## Sr₂TaMoO₆ (space group No. 87)
r2SCAN+rVV10 results
density: 7.05 g cm⁻³
energy relative to the most stable decomposition products: 9 meV/atom
cohesive energy of the solid: 6.57 eV atom⁻¹

## CuSi15N32 (space group R-3)
r2SCAN results
density: 4.39 g cm⁻³
energy relative to the most stable decomposition products: 429 meV/atom
cohesive energy of the solid: 5.24 eV atom⁻¹

## Pt5SnP (space group P4/mmm)
r2SCAN results
density: 16.79 g cm⁻³
energy relative to the most stable decomposition products: 19 meV/atom
cohesive energy of the solid: 5.42 eV atom⁻¹
DOS at EF: 0.33 per eV per atom

## Y₂ZnS₄ (space group No. 62)
r2SCAN+rVV10 results
density: 3.71 g cm⁻³
energy relative to the most stable decomposition products: 27 meV/atom
cohesive energy of the solid: 5.22 eV atom⁻¹

## AlSbI₆ (space group No. 11)
r2SCAN+rVV10 results
density: 3.81 g cm⁻³
energy relative to the most stable decomposition products: 74 meV/atom
cohesive energy of the solid: 2.38 eV atom⁻¹
experiment: AlSbI6 (monoclinic): density 4.39 g/cm³ (calculated from X-ray cell)

## La₃Mg₂ (space group No. 139)
optB86b-vdW results
density: 4.93 g cm⁻³
energy relative to the most stable decomposition products: 19 meV/atom
DOS at EF: 1.25 per eV per atom

## Cu₂MgSiSe₃S (space group No. 8)
r2SCAN results
density: 4.43 g cm⁻³
energy relative to the most stable decomposition products: 20 meV/atom
cohesive energy of the solid: 3.78 eV atom⁻¹

## V5SiC2 (space group I4/mcm)
LDA results
density: 6.25 g cm⁻³
energy relative to the most stable decomposition products: -9 meV/atom
DOS at EF: 0.42 per eV per atom